## an O vacancy near the interface of amorphous SiO2 on β-Ga2O3(-201), 5.1 Å into the amorphous SiO2 from interface 1, total charge 0, reaction: Si-Si + H2O → Si-OH + H-Si
hybrid DFT (HSE06) results
remark: one path at one site in one model; an end point may not be fully relaxed; not checked against measurements
initial-state energy on the reaction path, measured from the bare neutral site and isolated H<sub>2</sub>O: 0.45 eV
TS energy referenced to the separated reactants, neutral site and gas-phase H<sub>2</sub>O: 1.67 eV
energy of the final state with respect to the neutral site plus free H<sub>2</sub>O: -0.86 eV